Computed values

- YRhPt (space group Imma), neutral missing platinum atom (VPt), 36-atom supercell, referenced to the pure elements: PET-OMat-S (machine-learned potential) E_f 2.71 eV
- InAlAsSb (space group Cm), neutral As-on-In antisite (next to 4 Sb), 32-atom cell, from the pure elements: PET-MAD-S 1.6 (machine-learned potential) E_f 1.23 eV
- kononovite (NaMgSO4F), neutral magnesium-on-sodium antisite (MgNa), 32-atom supercell, referenced to the pure elements: DFT-r2SCAN E_f 3.42 eV
- La2Rh3AuGa4 (space group P-4m2), neutral H interstitial, 30-atom cell, from the pure elements: r2SCAN+SOC (remark: doubtful: it includes the strain energy of another functional's geometry) E_f -0.04 eV
- Y3Zr2N4 (space group P-3m1), neutral Y vacancy (6-fold site), 36-atom cell, from the pure elements: DFT (LDA) (remark: doubtful: it includes the strain energy of another functional's geometry) E_f 5.35 eV
- DyFe4Cu3O12 (space group Im-3), neutral missing iron atom (VFe), 40-atom supercell, referenced to the pure elements: DFT-PBEsol E_f 3.59 eV
- TiSi7C8 (space group Cm), neutral carbon-on-silicon antisite (CSi) (site 5 of 7), 64-atom supercell, referenced to the pure elements: optB88-vdW (remark: doubtful: it includes the strain energy of another functional's geometry) E_f 3.44 eV
- KMgCl3 (space group P4/mbm), neutral Cl vacancy (2-fold site), 40-atom cell, from the pure elements: DFT-HSE06 (remark: doubtful: it includes the strain energy of another functional's geometry) E_f 4.56 eV